Computed values

We ran r2SCAN on La,Nb co-doped antipolar orthorhombic Pbca ZrO2 with 6.25% La and 6.25% Nb on the cation sites (clamped to the polar phase's (001) plane at +2% biaxial strain, in its own lowest orientation, one quasi-random Zr28La2Nb2O64 cell) (remark: not checked against measurements) and found that its energy relative to the polar Pca21 film is -2.3 meV per formula unit. When In-doped m-HfO2 (P21/c), 6.25 cat% In, with 1.56% compensating O vacancies (clamped to the polar phase's (001) plane at +2% biaxial strain, in its own lowest orientation, one quasi-random Hf30In2O63 cell) is calculated with r2SCAN (remark: not checked against measurements), the energy relative to the polar Pca21 film is -92.3 meV per formula unit. When monoclinic (P21/c) HfO2 with Gd on 12.5% of the cation sites and compensating vacancies on 3.12% of the O sites (clamped to the polar phase's (001) plane at +2% biaxial strain, in its own lowest orientation, one quasi-random Hf28Gd4O62 cell) is calculated with r2SCAN+rVV10 (remark: not checked against measurements), the energy relative to the polar Pca21 film is -46.0 meV per formula unit. When Ce-alloyed polar Pca2₁ ZrO2 with Ce on 12.5% of cation sites (clamped to the polar phase's (001) plane at +2% biaxial strain, in its own lowest orientation, one quasi-random Zr28Ce4O64 cell) is calculated with PBEsol (remark: not checked against measurements), the energy relative to the polar Pca21 film is -11.1 meV per formula unit. We ran HSE06 on r2SCAN+rVV10 geometries on the antipolar Pbca phase of ZrO2 with 12.5% Ti substitution on the cation sublattice (clamped to the polar phase's (111) plane at 0% biaxial strain, in its own lowest orientation, one quasi-random Zr28Ti4O64 cell) (remark: not checked against measurements) and found that its energy relative to the polar Pca21 film is 7.3 meV per formula unit. When polar orthorhombic ZrO2 (Pca2₁) with N on 3.12% of anion sites, charge-compensated by vacancies on 1.56% of O sites (clamped to the polar phase's (111) plane at -2% biaxial strain, in its own lowest orientation, Zr32O61N2 cell) is calculated with r2SCAN (remark: not checked against measurements), the energy relative to the polar Pca21 film is 0.0 meV per formula unit. When sub-stoichiometric tetragonal HfO2 (P42/nmc) with 3.12% uncompensated vacancies on O sites (clamped to the polar phase's (111) plane at +2% biaxial strain, in its own lowest orientation, Hf32O62 cell) is calculated with r2SCAN+rVV10 (remark: this method missed its lab check; the tetragonal cell is distorted, and is tetragonal only on average), the energy relative to the polar Pca21 film is 51.3 meV per formula unit. When Nd-doped tetragonal (P42/nmc) ZrO2 with Nd on 6.25% of cation sites and compensating vacancies on 1.56% of O sites (clamped to the polar phase's (001) plane at +2% biaxial strain, in its own lowest orientation, one quasi-random Zr30Nd2O63 cell) is calculated with HSE06 on r2SCAN+rVV10 geometries (remark: the same calculation in r2SCAN+rVV10 missed its lab check; the tetragonal cell is distorted, and is tetragonal only on average), the energy relative to the polar Pca21 film is -8.1 meV per formula unit. When antipolar ZrO2, orthorhombic, SG 61 (Pbca) (clamped to the polar phase's (101) plane at 0% biaxial strain, in its own lowest orientation) is calculated with LDA (remark: not checked against measurements), the energy relative to the polar Pca21 film is -12.1 meV per formula unit. When polar o-HfO2 with 12.5% of the cations replaced by Y and 3.12% of the O sites left vacant as compensation (clamped to the polar phase's (111) plane at +2% biaxial strain, in its own lowest orientation, one quasi-random Hf28Y4O62 cell) is calculated with r2SCAN (remark: not checked against measurements), the energy relative to the polar Pca21 film is 0.0 meV per formula unit. When polar o-Hf0.5Zr0.5O2 with 12.5% of the cations replaced by Y and 3.12% of the O sites left vacant as compensation (clamped to the polar phase's (111) plane at +2% biaxial strain, in its own lowest orientation, one quasi-random Hf14Zr14Y4O62 cell) is calculated with PBEsol (remark: not checked against measurements; the polar phase is strongly distorted; the best-oriented polar phase is strongly distorted), the energy relative to the polar Pca21 film is 0.0 meV per formula unit. We ran HSE06 on r2SCAN+rVV10 geometries on tetragonal Hf0.5Zr0.5O2 (P42/nmc) doped with nitrogen on 3.12% of the anion sites, charge-balanced by oxygen vacancies on 1.56% of the O sites (clamped to the polar phase's (111) plane at +2% biaxial strain, in its own lowest orientation, one quasi-random Hf16Zr16O61N2 cell) (remark: the same calculation in r2SCAN+rVV10 missed its lab check; the tetragonal cell is distorted, and is tetragonal only on average) and found that its energy relative to the polar Pca21 film is 11.9 meV per formula unit. We ran r2SCAN on Hf0.5Zr0.5O2 + 3.12 at.% Sr (cation basis), orthorhombic Pbca, antipolar, with 1.56% of O sites empty to balance the dopant charge (clamped to the polar phase's (001) plane at -1% biaxial strain, in its own lowest orientation, one quasi-random Zr16Hf15SrO63 cell) (remark: not checked against measurements) and found that its energy relative to the polar Pca21 film is -18.6 meV per formula unit. When monoclinic (P21/c) ZrO2 with La on 6.25% of the cation sites and compensating vacancies on 1.56% of the O sites (clamped to the polar phase's (111) plane at -3% biaxial strain, in its own lowest orientation, one quasi-random Zr30La2O63 cell) is calculated with HSE06 on r2SCAN+rVV10 geometries (remark: not checked against measurements), the energy relative to the polar Pca21 film is 14.2 meV per formula unit. We ran r2SCAN on the nonpolar orthorhombic Pbcn polymorph of HfO2 at an La cation fraction of 6.25% and a compensating O-vacancy site fraction of 1.56% (clamped to the polar phase's (111) plane at +1% biaxial strain, in its own lowest orientation, one quasi-random Hf30La2O63 cell) (remark: not checked against measurements) and found that its energy relative to the polar Pca21 film is 38.4 meV per formula unit. When tetragonal (P42/nmc) Hf0.5Zr0.5O2 with Ba on 6.25% of the cation sites and compensating vacancies on 3.12% of the O sites (clamped to the polar phase's (111) plane at -2% biaxial strain, in its own lowest orientation, one quasi-random Hf15Zr15Ba2O62 cell) is calculated with r2SCAN+rVV10 (remark: this method missed its lab check; the tetragonal cell is distorted, and is tetragonal only on average), the energy relative to the polar Pca21 film is -23.9 meV per formula unit. We ran LDA on Y-doped tetragonal (P42/nmc) HfO2 with Y on 6.25% of cation sites and compensating vacancies on 1.56% of O sites (clamped to the polar phase's (111) plane at -3% biaxial strain, in its own lowest orientation, one quasi-random Hf30Y2O63 cell) (remark: the same calculation in r2SCAN+rVV10 missed its lab check; the tetragonal cell is distorted, and is tetragonal only on average) and found that its energy relative to the polar Pca21 film is -25.8 meV per formula unit. When Ga-doped tetragonal (P42/nmc) Hf0.5Zr0.5O2 with Ga on 12.5% of cation sites and compensating vacancies on 3.12% of O sites (clamped to the polar phase's (001) plane at 0% biaxial strain, in its own lowest orientation, one quasi-random Hf14Zr14Ga4O62 cell) is calculated with r2SCAN (remark: the same calculation in r2SCAN+rVV10 missed its lab check; the tetragonal cell is distorted, and is tetragonal only on average), the energy relative to the polar Pca21 film is -16.1 meV per formula unit. We ran r2SCAN on tetragonal (P42/nmc) Hf0.5Zr0.5O2 with Ba on 3.12% of the cation sites and compensating vacancies on 1.56% of the O sites (clamped to the polar phase's (111) plane at -1% biaxial strain, in its own lowest orientation, one quasi-random Zr16Hf15BaO63 cell) (remark: the same calculation in r2SCAN+rVV10 missed its lab check; the tetragonal cell is distorted, and is tetragonal only on average) and found that its energy relative to the polar Pca21 film is 35.0 meV per formula unit. We ran r2SCAN+rVV10 on the nonpolar orthorhombic Pbcn polymorph of HfO2 at an La cation fraction of 12.5% and a compensating O-vacancy site fraction of 3.12% (clamped to the polar phase's (001) plane at -2% biaxial strain, in its own lowest orientation, one quasi-random Hf28La4O62 cell) (remark: not checked against measurements; the polar phase is strongly distorted) and found that its energy relative to the polar Pca21 film is 25.3 meV per formula unit. We ran HSE06 on r2SCAN+rVV10 geometries on Y,Nb co-doped antipolar orthorhombic Pbca HfO2 with 6.25% Y and 6.25% Nb on the cation sites (clamped to the polar phase's (001) plane at -2% biaxial strain, in its own lowest orientation, one quasi-random Hf28Y2Nb2O64 cell) (remark: not checked against measurements) and found that its energy relative to the polar Pca21 film is -50.3 meV per formula unit. We ran r2SCAN+rVV10 on Nd-doped tetragonal (P42/nmc) HfO2 with Nd on 6.25% of cation sites and compensating vacancies on 1.56% of O sites (clamped to the polar phase's (111) plane at -2% biaxial strain, in its own lowest orientation, one quasi-random Hf30Nd2O63 cell) (remark: this method missed its lab check; the tetragonal cell is distorted, and is tetragonal only on average) and found that its energy relative to the polar Pca21 film is 10.0 meV per formula unit. When tetragonal (P42/nmc) Hf0.5Zr0.5O2 (clamped to the polar phase's (011) plane at -3% biaxial strain, in its own lowest orientation, one quasi-random Hf16Zr16O64 cell) is calculated with r2SCAN+rVV10 (remark: this method missed its lab check; the tetragonal cell is distorted, and is tetragonal only on average), the energy relative to the polar Pca21 film is -38.6 meV per formula unit. We ran r2SCAN on ZrO2, polar orthorhombic Pca21 structure, O sublattice 3.12% vacant with no charge compensation (clamped to the polar phase's (001) plane at +2% biaxial strain, in its own lowest orientation, Zr32O62 cell) (remark: not checked against measurements) and found that its energy relative to the polar Pca21 film is -6.7 meV per formula unit. We ran r2SCAN on polar o-Hf0.5Zr0.5O2 with 6.25% of the cations replaced by Ca and 3.12% of the O sites left vacant as compensation (clamped to the polar phase's (111) plane at 0% biaxial strain, in its own lowest orientation, one quasi-random Hf15Zr15Ca2O62 cell) (remark: not checked against measurements) and found that its energy relative to the polar Pca21 film is 0.0 meV per formula unit. We ran r2SCAN+rVV10 on Sr-doped m-HfO2 (P21/c), 6.25 cat% Sr, with 3.12% compensating O vacancies (clamped to the polar phase's (111) plane at +2% biaxial strain, in its own lowest orientation, one quasi-random Hf30Sr2O62 cell) (remark: not checked against measurements; the polar phase is strongly distorted) and found that its energy relative to the polar Pca21 film is 22.0 meV per formula unit. When polar o-Hf0.5Zr0.5O2 with 6.25% of the cations replaced by Lu and 1.56% of the O sites left vacant as compensation (clamped to the polar phase's (001) plane at 0% biaxial strain, in its own lowest orientation, one quasi-random Hf15Zr15Lu2O63 cell) is calculated with HSE06 on r2SCAN+rVV10 geometries (remark: not checked against measurements), the energy relative to the polar Pca21 film is 0.0 meV per formula unit. We ran HSE06 on r2SCAN+rVV10 geometries on polar o-HfO2 with 6.25% of the cations replaced by Ba and 3.12% of the O sites left vacant as compensation (clamped to the polar phase's (111) plane at 0% biaxial strain, in its own lowest orientation, one quasi-random Hf30Ba2O62 cell) (remark: not checked against measurements) and found that its energy relative to the polar Pca21 film is 0.0 meV per formula unit.